Simulation summary

nickel monophosphide (NiP) (space group Pbca), (001)-oriented surface, without spin polarization by r²SCAN -> work function 5.19 eV